Q: What does rev-vdW-DF2 give for CH2NH* on Ru(10-11)?
A: The shortest C-Ru distance (adsorbate C, surface Ru) is 2.14 angstrom, the shortest H-Ru distance (adsorbate H, surface Ru) is 1.89 angstrom, the shortest N-Ru distance (adsorbate N, surface Ru) is 2.08 angstrom, the largest C-H bond length inside the adsorbate is 1.19 angstrom, the d(C–N) in the adsorbate is 1.44 angstrom and the d(N–H) in the adsorbate is 1.03 angstrom.

Task: estimate the a collision-limit estimate on ωB97M(2)//PBE0-D3(BJ) result for the gas-phase reaction WFCl5 → WFCl4 + Cl (remark: not checked against measurements).
Answer: log10(k∞,max/s⁻¹) at 200 °C -6.2, log10(k∞,max/s⁻¹) at 300 °C -2.1 and log10(k∞,max/s⁻¹) at 400 °C 0.8

Q: What does hybrid DFT (HSE06) give for a near-interface O vacancy in Al2O3/4H-SiC(0001) (amorphous Al2O3 on 4H-SiC(000-1) (C face), interface no. 2, 1.8 Å from the interface into the Al2O3, site with 3 Al nearest neighbours) (remark: one site in one model)?
A: The M_tot (spin) for charge state +1 is 1 μ_B, the shortest Al-Al distance across the vacancy in charge state +1 is 2.91 angstrom and the largest Hirshfeld atomic magnetic moment, on Al, in charge state +1 is 0.30 μ_B.

Task: estimate the DFT-PBEsol result for orthorhombic Pca2_1 Hf0.5Zr0.5O2 with Y and Ge on 6.25% and 3.12% of the cation sites and compensating V_O on 1.56% of the O sites (fully relaxed, single Zr15Hf14Y2GeO63 SQS) (remark: not checked against measurements).
Answer: orientationally averaged ε_∞ 5.23

Task: estimate the optB88-vdW//rev-vdW-DF2 result for the dissociation of adsorbed CH2CHCH2O into adsorbed CH2CHCH2 and O on Cu(111) (remark: not checked against measurements).
Answer: surface reaction energy ΔE, each adsorbate in its own cell 0.24 eV

Q: What does DFT (r2SCAN) give for an In atom (with a share of the trapped electrons; neighbours O at 2.07, 2.18, 2.29 and 2.46 Å; nearest metal In at 2.87 Å; 3.53 Å from the defect) at interstitial H (charge -1; as a hydroxyl; nearest metals Zn at 2.6 Å, In at 2.8 Å, In at 2.9 Å, In at 3.1 Å and In at 3.1 Å) in amorphous indium gallium zinc oxide with an atomic ratio of In:Ga:Zn = 5:1:3 (remark: such values missed their lab check, which had only other elements; a learned potential made the glass; metals trap two of the electrons, and in HSE06 such forms are almost never as stable as charge +1; includes a lasting rearrangement of the glass)?
A: The ¹¹⁵In NMR quadrupolar coupling parameter C_Q is 268 MHz and the quadrupolar asymmetry parameter η_Q is 0.70.

Q: What does harmonic transition-state theory on RPBE//rev-vdW-DF2 give for the reaction Si2Cl6* → 2 SiCl3* on Ni/Si-terminated NiSi(111) precovered with 2.6 Si per nm² (surface cell area 1.16 nm²) (remark: only an estimate, as no saddle converged; may be too fast, as any rise to the separated fragments isn't counted)?
A: The common logarithm of the reaction probability per molecule striking the surface from the gas at 300 °C is -21.0.

Q: What does PBEsol on r2SCAN+rVV10 geometries give for a free-standing (011) film of 8 cation layers cut from non-polar orthorhombic (Pbcn) ZrO2 (indexed on a 5.0 × 5.6 × 5.2 Å cell, bare) (remark: not checked against measurements)?
A: The polymorph energy of the bulk from which the slab was cut, measured from the monoclinic (P21/c) bulk is 159.5 meV per cation.

Task: estimate the binary-encounter-Bethe (BEB) theory on Hartree-Fock orbitals with an ωB97M-V threshold result for gaseous SiMe(OMe) (name: methoxo(methyl)silicon) (remark: not checked against measurements).
Answer: electron-impact TICS at 70 eV 10.6 Å², electron-impact TICS at 100 eV 10.2 Å², electron-impact TICS at 200 eV 8.06 Å², electron-impact TICS at 500 eV 4.70 Å² and electron-impact TICS at 1000 eV 2.84 Å²

Task: estimate the r2SCAN+rVV10 result for Nb,N-codoped polar orthorhombic ZrO2 (Pca2₁) with Nb on 3.12% of cation sites and N on 1.56% of anion sites (zero stress, single Zr31NbO63N SQS cell, homogeneous polarization switching with polar and spacer layers interchanged) (remark: the band's highest image may be no saddle; another path to the same state is lower).
Answer: transition-state volume per cation 36.66 Å^3 and calculated E_g (at the transition state) 3.89 eV

Q: What does r2SCAN molecular dynamics give for one impact of a neutral 5 eV F atom on fluorinated monoclinic HfO2(-111) with 18.3 × 10¹⁴ F atoms/cm² (incidence ⊥ surface, F 1.14 Å off the incident axis at height 1.0 Å, Hf 1.30 Å off it at depth 0.5 Å, slab T = 0 K, depth from the top host atom (+ below, − above)) (remark: the total energy wasn't well conserved; one trajectory, not a mean)?
A: The potential energy change at 1.3 fs is -0.03 eV, the potential energy change at 10.1 fs is -0.08 eV, the potential energy change at 18.9 fs is 0.34 eV, the potential energy change at 25.9 fs is 1.18 eV, the potential energy change at 29.1 fs is 0.93 eV and the potential energy change at 40.8 fs is 1.31 eV.

Q: What does r2SCAN ΔSCF give for an added Si atom (bonded to 4 O at 1.60 to 1.64 Å; 2.9 Å into the amorphous Al2O3 from the electrode's outer plane) at Si on Al's site (2.9 Å into the amorphous Al2O3 from the electrode's outer plane) in a stack of Mo(110)–amorphous Al2O3–Mo(110) junction with O added at an areal density of 6.2 nm⁻² (remark: atoms' shifts narrowly missed their lab check; one small model of the interface; the stack has a lower, rebuilt form; includes a wider rearrangement of the stack; the oxide's binding energies are probably too high)?
A: The Si 2p BE (vs. E_F, calibrated to one measured line) is 103.70 eV.

Task: estimate the one-shot HSE06 on r2SCAN+rVV10 orbitals and geometries result for a free-standing (101) film of 6 cation layers cut from rutile (P42/mnm) GeO2 (at -2% biaxial strain, bare) (remark: this method missed its lab check; the k-mesh can miss a band edge).
Answer: ionisation potential from the bulk valence band maximum averaged over the two faces 8.96 eV

Task: estimate the HISS + transition-state theory with r2SCAN prefactors result for oxygen vacancy in amorphous In–Ga–O (In:Ga = 1:2) (model 8 (180 atoms/cell)) (remark: a learned potential made the glass; not checked against measurements; corrected for the glass's own relaxation; a lower path may be missing).
Answer: base-10 logarithm of the defect diffusivity in cm²/s at 100 °C, Fermi energy at the conduction band edge, with trapping at charge 0 -34.2, base-10 logarithm of the defect diffusivity in cm²/s at 200 °C, Fermi energy at the conduction band edge, with trapping at charge 0 -27.1, base-10 logarithm of the defect diffusivity in cm²/s at 300 °C, Fermi energy at the conduction band edge, with trapping at charge 0 -22.5 and base-10 logarithm of the defect diffusivity in cm²/s at 400 °C, Fermi energy at the conduction band edge, with trapping at charge 0 -19.2

Q: What does r2SCAN+rVV10 give for CF3COOH adsorbed on a-SiO2 (4.1 OH/nm²) (1.45 nm² supercell) (remark: one patch of a glass that a learned potential made; the slab has a lower form)?
A: The difference in cell dipole moment, after minus before adsorption (positive if its positive end points outward) is -0.13 e Å, the adsorption-energy ZPE correction is 0.06 eV and the harmonic adsorption entropy at 250 °C and 1 bar is -186 J/(mol K).

Q: What does transition-state theory on ωB97M-V//r2SCAN+rVV10 give for the reaction BuSH → SBu* + H* (by S-H scission, opening one of the surface's Si-N bonds; BuSH = butanethiol) on amorphous Si2N2O with 1.7 NH2, 3.4 OH and 3.4 NH per nm² (1.18 nm² cell, gas at 10 Pa) (remark: r2SCAN+rVV10 missed its lab check on sticking probabilities; its edge-sharing tetrahedra may be unusually reactive; one patch of a glass that a learned potential made; the slab has a lower form; with estimated vibrations)?
A: The log10 k_fwd (k_fwd in s⁻¹, adsorbed reactant) at 250 °C is -4.6.

Q: What does PBE0-D3(BJ)//ωB97X-D3(BJ) give for the gas-phase dissociative ionization e⁻ + InCl2(SMe) → InCl2⁺ + SMe + 2 e⁻ (remark: not checked against measurements)?
A: The thermochemical threshold at 0 K is 10.85 eV.

Q: What does rev-vdW-DF2//r2SCAN+rVV10 give for dicarbonyl(cyclopentadienyl)(ethyl)ruthenium adsorbed on clean Pt(111) (1.07 nm² supercell) (remark: this method missed its lab check on desorption; its electronic state is in doubt)?
A: The adsorption energy for molecular (undissociated) adsorption, negative if favourable is -2.14 eV.

Task: estimate the LAK ΔSCF on r2SCAN geometries result for a Ga atom (neighbours O at 1.79, 1.82, 1.83 and 1.90 Å; nearest metal Zn at 3.16 Å) in amorphous indium gallium zinc oxide with an atomic ratio of In:Ga:Zn = 3:1:1 (quenched structure 4, no defects) (remark: not checked against measurements; a learned potential made the glass).
Answer: Ga 2p BE shift vs. mean Ga BE of the defect-free film -0.20 eV

Q: What does RPBE//r2SCAN+rVV10 give for the reaction InCl3(NH3)* + 3 H* (on O) → In vacancy holding 3 H + InCl3(NH3)(g) at a top In atom (originally bonded to 5 O) on clean bixbyite In2O3(111) (1.78 nm² surface cell) (remark: not checked against measurements; a state may be metastable; the last uptake includes an O atom's return to its site)?
A: The ΔE_des of the etch product is 1.13 eV.

Q: What does CCSD(T)//ωB97X-D3(BJ) give for neutral loss of OH on electron ionization of gaseous Ga(OH)2 (products: Ga(OH)⁺ + OH + 2 e⁻) (remark: not checked against measurements)?
A: The thermochemical threshold at 0 K is 11.81 eV.

Q: What does DFT (LDA) give for HfO2 (polar orthorhombic Pca2₁) doped with La on 6.25% of the cation sublattice and charge-balanced by vacancies on 1.56% of O sites ((111) film, biaxial strain ε = -3%, one quasi-random cation arrangement in a Hf30La2O63 cell) (remark: not checked against measurements)?
A: The lattice parameter a is 5.147 angstrom, the lattice constant b is 4.963 angstrom and the c is 5.023 angstrom.

Task: estimate the ωB97M-V//r2SCAN+rVV10 result for the reaction Al* + pyridine(g) → Al(py)* (py = pyridine) at a top Al atom (originally bonded to 5 F) on 5-fold site of α-AlF3(01-12) (1.92 nm² surface cell) (remark: not checked against measurements).
Answer: ΔE of ligand uptake -2.22 eV

Q: What does scalar-relativistic LDA give for an isolated neutral Cd–Bi atom pair (lowest state found, referenced to the free atoms) (remark: not checked against measurements; lacks spin-orbit coupling, which matters here)?
A: The interatomic potential energy U(r) at r = 1.2 Å is 142.7 eV, the interatomic potential energy U(r) at r = 1.3 Å is 92.53 eV, the interatomic potential energy U(r) at r = 1.4 Å is 59.87 eV, the interatomic potential energy U(r) at r = 1.5 Å is 38.81 eV, the interatomic potential energy U(r) at r = 1.6 Å is 25.12 eV and the interatomic potential energy U(r) at r = 1.8 Å is 10.25 eV.

Q: What does r2SCAN+rVV10//rev-vdW-DF2 give for the reaction SiCl3N(CH3)2* → SiCl2N(CH3)2* + Cl* on Si-terminated CoSi2(111) (remark: not checked against measurements)?
A: The surface reaction energy ΔE, each adsorbate in its own cell is -1.38 eV.

Task: estimate the DFT (r2SCAN) result for a suspended (001)-oriented film, 2.98 nm in thickness, of titanium silicide TiSi2 (space group No. 70) (a < b < c setting, 14 atomic planes, 300 K, I ∥ [1-10], atomic-sphere projection).
Answer: fraction of the ballistic conductance carried by layer 7 from the top (Ti/Si) 7.4 %

Q: What does r2SCAN+rVV10 give for the reaction Si-O + NH3 → Si-NH2 + H-O of one molecule with one Si-O bond in a-SiOₓ (x = 1.75, Si40O70 model) (at a typical bond of length 1.63 Å, where the Si under attack has 3 O and 1 Si neighbors and the departing O has 2 Si, at 147° to the bond) (remark: the glass is a bond-switching model; the attacked bond doesn't fully break)?
A: The zero-point energy (ZPE) contribution to the transition state energy, referenced to the isolated molecule and the empty glass is 0.01 eV.

Q: What does PBEsol ΔSCF on r2SCAN+rVV10 geometries give for a C atom (bonded to H and 2 C, and to Ir of the surface) of intact adsorbed acetylacetone (enol) on Ir(111)-(2×2)-O (θ = 1/4, fcc sites) (0.98 nm⁻² coverage) (remark: its lab check passed, but had no case like this; a bond of the surface opens)?
A: The C 1s BE (vs. E_F, one-point calibration to experiment) is 283.56 eV.

Task: estimate the B2GP-PLYP-D3(BJ)//ωB97X-D3(BJ) result for gaseous CoCl2(SMe2) (name: dichloro(dimethyl sulfide)cobalt) (remark: not checked against measurements).
Answer: vertical ionization potential 9.27 eV, vertical electron affinity (VEA) 1.93 eV, adiabatic electron affinity EA_ad 2.03 eV and vertical detachment energy of the anion 2.15 eV

Task: estimate the harmonic transition-state theory on RPBE//rev-vdW-DF2 result for AlBr3(a) → AlBr2(a) + Br(a) on the Al-terminated (110) face of Al3Ti.
Answer: log10 of the forward rate constant in s⁻¹ at 200 °C 11.4, log10 of the forward rate constant in s⁻¹ at 300 °C 11.6, log10 of the forward rate constant in s⁻¹ at 400 °C 11.7, log10 of the site-normalized backward rate constant in s⁻¹ at unit coverages, 300 °C 11.1 and common logarithm of the reaction probability per molecule striking the surface from the gas at 300 °C 0.0

Task: estimate the harmonic transition-state theory on RPBE//rev-vdW-DF2 result for the reaction W(CO)6* → W(CO)5* + CO* on W(110) (remark: the path may rise further; only an estimate, as no saddle converged; the reactant is unbound in this method, so this means little).
Answer: log10 of the forward rate constant in s⁻¹ at 200 °C 1.2, log10 of the forward rate constant in s⁻¹ at 300 °C 3.0 and log10 of the forward rate constant in s⁻¹ at 400 °C 4.3

Task: estimate the DFT (r2SCAN) result for an O atom (of a hydroxyl; neighbours Ga at 1.89 Å (which has 4 O), Ga at 1.94 Å (5 O); H at 0.998 Å; 1.0 Å from the defect) at an O vacancy holding two H (charge +2; as one H on metal and a hydroxyl; the missing O was bonded to 3 Ga; nearest metals Ga at 1.8 Å, Ga at 1.9 Å, Ga at 2.2 Å, Ga at 2.8 Å and Ga at 2.9 Å) in Ga2O3 (amorphous) (remark: such values missed their lab check; a learned potential made the glass).
Answer: nuclear quadrupole coupling constant C_Q of ¹⁷O 4.71 MHz and quadrupolar asymmetry parameter η_Q 0.67